GGA-PBEsol gives the band of the scissor of GeH2 bonded to two Si (one mode per cell) at the reacting site before the step Cl* + H* → HCl(g) (with both atoms from the first of two neighbouring top atoms that aren't dimerised (SiH-Cl and GeH-H); each site atom also has an outer H) on Si(001)-(2×1):H surface (termination intact outside the sites involved) (in-plane cell area of 2.4 nm²) an ω_harm of 796 1/cm.
GGA-PBEsol predicts that the band of the Si-O stretch of OH bonded to Si (mixed with the motion of the slab's own bonds; bend of OH bonded to Si; one mode per cell) at the reacting site before the step O-HfCl3* + N2H4 → O-HfCl2(NHNH2)* + HCl (earlier: HfCl4 binds at O-H and loses Cl as HCl) on Q³ α-cristobalite SiO2(101) surface (4.9 SiOH nm⁻²) (in-plane cell area of 1.6 nm²) (remark: such values missed their lab check in r2SCAN+rVV10) has an ω_harm of 953 1/cm.